{"formula": "Sr3Fe2TeO9", "sg": "P-3m1", "xc": "HSE06 with independent particles, at long wavelengths", "static-limit birefringence Δn(0) at the HSE06 independent-particle level": 0.011, "independent-particle refractive index n(λ → ∞) from the HSE06 band structure": 2.00}
{"formula": "Po2Te", "sg": "P4/mmm", "xc": "G0W0 from r2SCAN", "inelastic lifetime τ of 2 eV electrons in the G0W0 approximation [fs]": 3.6, "G₀W₀ IMFP for 2 eV electrons [nm]": 4.4, "G₀W₀ IMFP for 5 eV electrons [nm]": 5.3, "hot-hole lifetime at 2 eV (G0W0) [fs]": 5.8, "hole λ_inel (2 eV, G₀W₀) [nm]": 8.2}